Simulation summary

formula; symmetry; case; method; remark; result
HfIrCoAl; F-43m; -; HISS; -; "N(E) within ~0.2 eV of EF 0.185 states/eV per atom; near-EF spin polarization 100 %; largest single-site spin moment (m_max) 1.611 Bohr magnetons"
(100) TiVAl₂ surface; I4/mmm; 11.6 Å film; GGA-PBEsol; -; N(E) within ~0.2 eV of EF 0.739 states/eV per atom
(100) RuCu₅ surface; C2/m; 15.4 Å film; r²SCAN; -; N(E) within ~0.2 eV of EF 0.518 states/eV per atom
CaLa₂Te₃; -; (101̄0)-oriented slab, about 12 Å thick ({211} on the underlying cubic axes); r²SCAN; -; N(E) within ~0.2 eV of EF 0.691 states/eV per atom
SrCaPdGa; Amm2; -; GGA-PBEsol; -; "N(E) within ~0.2 eV of EF 0.628 states/eV per atom; avg. Fermi velocity vF 4.373 10⁵ m/s; Hill shear modulus 16.27 GPa; Hill-averaged Young's modulus 42.30 GPa; polycrystalline Poisson's ratio ν (Hill average) 0.300; polycrystalline longitudinal sound velocity 3.468 km s⁻¹"
Co₃CuAl₂; P3m1; -; GGA-PBEsol; -; "N(E) within ~0.2 eV of EF 0.994 states/eV per atom; near-EF spin polarization -42.60 %; Hill shear modulus 71.01 GPa; Hill-averaged Young's modulus 184.2 GPa; elastic stiffness coefficient c11 276.0 GPa; elastic stiffness coefficient c12 126.7 GPa"
Li2NiO2; -; (0001) film, about 10 Å thick, with Na for the outermost Li; OFR2; -; "N(E) within ~0.2 eV of EF 0.422 states/eV per atom; near-EF spin polarization 72.18 %; largest single-site spin moment (m_max) 1.420 Bohr magnetons"
InBi; P4/nmm; (100) surface, 4.9 Å film; GGA-PBEsol; doubtful; N(E) within ~0.2 eV of EF 0.239 states/eV per atom
Au₅Sn₄; I4/m; -; r²SCAN; -; N(E) within ~0.2 eV of EF 0.398 states/eV per atom
(110) NbVRu₂ surface; P4/mmm; 6.2 Å film; MS-B86bl; -; N(E) within ~0.2 eV of EF 0.935 states/eV per atom
(001) PdHg surface; P2₁3; 5.2 Å film; GGA-PBEsol; doubtful; N(E) within ~0.2 eV of EF 0.444 states/eV per atom
IrPd₈; I4/mmm; -; r²SCAN; -; N(E) within ~0.2 eV of EF 1.925 states/eV per atom
VNi₂Te₃; P2₁/m; two-dimensional crystal, 2 layers; SOGGA; -; N(E) within ~0.2 eV of EF 0.652 states/eV per atom
Hf2Ni; I4/mcm; (101) surface, 10.0 Å film; HSE; -; N(E) within ~0.2 eV of EF 0.678 states/eV per atom
Fe5Pt3PdNi; P4mm; (110) surface, 7.5 Å film; GGA-PBEsol; -; "N(E) within ~0.2 eV of EF 1.038 states/eV per atom; near-EF spin polarization -58.70 %; largest single-site spin moment (m_max) 3.154 Bohr magnetons"
(001) Nb₂Cu surface; P4/nmm; 9.0 Å film; GGA-PBEsol; -; N(E) within ~0.2 eV of EF 1.078 states/eV per atom
ZrTi3N2; Amm2; -; r2SCAN+SOC; -; N(E) within ~0.2 eV of EF 0.455 states/eV per atom
(112̄0) CsNiCl3-type RbCoCl₃ surface; -; 6.9 Å film; GGA-PBEsol; -; "N(E) within ~0.2 eV of EF 0.849 states/eV per atom; near-EF spin polarization -99.30 %; largest single-site spin moment (m_max) 2.446 Bohr magnetons"
(110) Y₂ZnAl surface; Fm3̄m; 5.0 Å film; mBEEF; -; N(E) within ~0.2 eV of EF 0.942 states/eV per atom
(100) Co₃Si surface; Pmmn; 5.9 Å film; LDA; -; "N(E) within ~0.2 eV of EF 1.162 states/eV per atom; near-EF spin polarization -50.76 %; largest single-site spin moment (m_max) 1.251 Bohr magnetons"
CaRuP; -; (100)-oriented slab, about 12 Å thick (on the ordered crystal's own axes), with Mg for the outermost Ca; HSE; -; N(E) within ~0.2 eV of EF 0.488 states/eV per atom
SrCaPtAu; -; (110)-oriented slab, about 8 Å thick; LDA; doubtful; N(E) within ~0.2 eV of EF 0.395 states/eV per atom
(001) CaLaSe₂ surface; I4₁/amd; 8.9 Å film; HISS; doubtful: the k-mesh, or the interpolation on it, may be too coarse; N(E) within ~0.2 eV of EF 0.231 states/eV per atom
(101) AuAl surface; P4/nmm; 8.8 Å film; vdW-DF-cx; -; N(E) within ~0.2 eV of EF 0.386 states/eV per atom
Au2AgAl; P4/mmm; -; LDA; -; N(E) within ~0.2 eV of EF 0.265 states/eV per atom
(110) Sc₃RhNi₂ surface; P4/mmm; 8.9 Å film; LDA; -; N(E) within ~0.2 eV of EF 0.603 states/eV per atom
Zr₂CuZn₆; -; (0001)-oriented slab, about 11 Å thick (on the ordered crystal's own axes); GGA-PBEsol; -; N(E) within ~0.2 eV of EF 0.881 states/eV per atom
Ca2Pd4InSn; P-3m1; (10-10) surface, 11.8 Å film; AM05; -; N(E) within ~0.2 eV of EF 0.507 states/eV per atom
FeCo6Ni2; -; (001) film, about 10 Å thick (on the ordered crystal's own axes), with Pt for the outermost Co; r²SCAN; -; "N(E) within ~0.2 eV of EF 0.894 states/eV per atom; near-EF spin polarization -61.20 %; largest single-site spin moment (m_max) 2.995 Bohr magnetons"
(112̄0) CaMgAu₂ surface; R3̄m; 7.0 Å film; BLYP; -; N(E) within ~0.2 eV of EF 0.382 states/eV per atom
TaWS₃Te; Cm; two-dimensional crystal, 2 layers; optB88-vdW; -; N(E) within ~0.2 eV of EF 0.553 states/eV per atom
Ti3Co; Imm2; -; vdW-DF3-opt2; -; "N(E) within ~0.2 eV of EF 1.147 states/eV per atom; avg. Fermi velocity vF 1.799 10⁵ m/s"